DFT results

- conversion of Al(C2H5)* + H* to Al* + C2H6* over RuAl(100) with Al termination: harmonic transition-state theory on r2SCAN+rVV10//rev-vdW-DF2 (remark: the same calculation in rev-vdW-DF2 missed its lab check on barriers) log₁₀(k_−1/s⁻¹), reverse step, per site with θ = 1 for each reacting adsorbate, T = 300 °C -1.8
- a-InGaZnO4 obtained at a quenching rate of 270 K ps⁻¹, Zn atom (bonded to 4 O; 3.51 Å from the defect) at interstitial H (charge -1; as H on metal; nearest metals Zn at 1.7 Å, In at 1.9 Å, Ga at 2.9 Å, In at 3.1 Å and Ga at 3.5 Å): HSE06 on r2SCAN geometries (remark: such values missed their lab check; a learned potential made the glass; usually not the lowest form at this charge; includes a lasting rearrangement of the glass) C_Q (e²qQ/h) of ⁶⁷Zn 19.4 MHz
- a-Al2O3 on a-SiO2, O atom (bonded to 2 Si at 1.55 to 1.68 Å with an angle of 146°; 2.4 Å from the defect's centre; 6.4 Å into the amorphous SiO2 from the interface) at an O vacancy (charge +2; 5.9 Å into the amorphous SiO2 from the interface) in a stack: r2SCAN ΔSCF on HSE06 geometries (remark: atoms' shifts narrowly missed their lab check; one small model of the interface; a final state kept from drawing electrons into an empty level; includes this model's interface dipole) O 1s chemical shift from the average binding energy in the bulk-like region of the amorphous Al2O3 in the absence of the defect 3.95 eV
- alpha-quartz SiO2, copper interstitial defect (Cu(i)), in its lowest form at each charge: r²SCAN (remark: not checked against measurements) relaxation volume for q = +2, EF at the VBM 1.0 Å3, relaxation volume at charge +2, Fermi level at the bottom of the conduction band 30.8 Å3
- gaseous SiHI2, name: diiodosilyl radical: binary-encounter-Bethe (BEB) theory on Hartree-Fock orbitals with an ωB97M-V threshold (remark: not checked against measurements) total electron-impact ionization cross section at 10 eV 0.311 Å², total electron-impact ionization cross section at 12 eV 1.54 Å², total electron-impact ionization cross section at 15 eV 4.25 Å², total electron-impact ionization cross section at 20 eV 7.92 Å², total electron-impact ionization cross section at 30 eV 11.9 Å², total electron-impact ionization cross section at 50 eV 14.1 Å²
- a-MoO3 with 4.1 OH/nm² (Mo native oxide model), reaction MoCl5 → MoCl4* + Cl* at a full inhibitor layer of aniline (bound by aniline + OH* → C6H6N* + H2O; 2.7 per nm²), less one molecule per cell,, 1.46 nm² cell, gas at 10 Pa: transition-state theory on r2SCAN+rVV10 (remark: not checked against measurements; a structure isn't fully relaxed; from a constrained structure, not a true saddle; one patch of a glass that a learned potential made; with estimated vibrations) log₁₀ of the Arrhenius prefactor for the surface reaction starting from the adsorbed state, in s⁻¹, at 400 °C 13.2, log k (base 10, k in s⁻¹) for the surface reaction from the adsorbed state at 400 °C 4.0
- Pd2Al3 [P-3m1], 0.2 at.% excess Pd: RPBE + transition-state theory with r2SCAN vibrations (remark: the same calculation in r2SCAN missed its lab check on diffusion in compounds; a lower path may exist) Ea of Pd net-transport diffusivity (not tracer) at 300 °C, ⊥ c 1.87 eV, common logarithm of the basal-plane net-transport diffusivity (not the tracer value) of palladium in cm²/s at 100 °C -28.0, common logarithm of the basal-plane net-transport diffusivity (not the tracer value) of palladium in cm²/s at 300 °C -19.2, common logarithm of the basal-plane net-transport diffusivity (not the tracer value) of palladium in cm²/s at 400 °C -16.7
- amorphous Al2O3 with 7.2 OH per nm², MoO2Cl2 adsorbed on a full inhibitor layer of aniline (bound by aniline + OH* → C6H6N* + H2O; 4.5 per nm²), 1.11 nm² cell: HSE06-D3(BJ)//r2SCAN+rVV10 (remark: not checked against measurements; one patch of a glass that a learned potential made; the slab has a lower form) adsorption energy of the intact molecule, negative when bound -0.38 eV